Simulation summary

formula & space group & method & result \\
\hline
HfMgNiZn & No. 216 & PET-OMat-S (machine-learned potential) & shear modulus (Hill average) 46.11 GPa; Young's modulus (Hill average) 120.6 GPa; elastic constant C11 144.5 GPa; elastic constant C12 84.77 GPa; elastic constant C44 61.69 GPa; Poisson's ratio (Hill average) 0.308 \\
Cs2GeS3 & C2/m & PET-MAD-S 1.6 (machine-learned potential) & shear modulus (Hill average) 7.80 GPa; Young's modulus (Hill average) 20.17 GPa; highest zone-centre vibration of the computed cell 423.3 cm⁻¹; Poisson's ratio (Hill average) 0.292; longitudinal speed of sound in a polycrystal 2.764 km/s; transverse speed of sound in a polycrystal 1.497 km/s \\
CNbTa & No. 11 & SevenNet-0 (machine-learned potential) & shear modulus (Hill average) 67.42 GPa; Young's modulus (Hill average) 184.5 GPa; Poisson's ratio (Hill average) 0.368; longitudinal speed of sound in a polycrystal 5.386 km/s; transverse speed of sound in a polycrystal 2.459 km/s; elastic Debye temperature 340.8 K \\
B$_{2}$LaRuZn & No. 119 & PET-OMat-S (machine-learned potential) & shear modulus (Hill average) 57.85 GPa; Young's modulus (Hill average) 148.2 GPa; elastic constant C11 198.9 GPa; elastic constant C12 83.52 GPa; elastic constant C13 80.36 GPa; elastic constant C33 141.5 GPa \\
AuHf$_{4}$Zn & No. 65 & MACE-MPA-0 (machine-learned potential) & shear modulus (Hill average) 49.41 GPa; Young's modulus (Hill average) 130.7 GPa; Poisson's ratio (Hill average) 0.322; longitudinal speed of sound in a polycrystal 3.736 km/s; transverse speed of sound in a polycrystal 1.912 km/s; elastic Debye temperature 235.0 K \\
CdHgZn2Se4 & Cm & Stillinger-Weber (force field) & shear modulus (Hill average) 25.95 GPa; Young's modulus (Hill average) 67.91 GPa; highest zone-centre vibration of the computed cell 315.0 cm⁻¹; Poisson's ratio (Hill average) 0.308; longitudinal speed of sound in a polycrystal 3.870 km/s; transverse speed of sound in a polycrystal 2.037 km/s \\
GaAlAsSb & P3m1 & PBEsol & shear modulus (Hill average) 34.07 GPa; Young's modulus (Hill average) 86.08 GPa; elastic constant C11 111.8 GPa; elastic constant C12 40.65 GPa; elastic constant C13 28.21 GPa \\
ordered Sc$_{0.25}$Ga$_{0.25}$Al$_{0.5}$N & No. 25 & PET-OMAD-S (machine-learned potential) & shear modulus (Hill average) 74.19 GPa; Young's modulus (Hill average) 195.1 GPa; Poisson's ratio (Hill average) 0.315; longitudinal speed of sound in a polycrystal 8.260 km/s; transverse speed of sound in a polycrystal 4.292 km/s; elastic Debye temperature 632.1 K \\